Simulation summary

HgGe5Si2SbAs [Imm2], (001) surface; DFT-r2SCAN; specific surface energy: 0.11 J/m2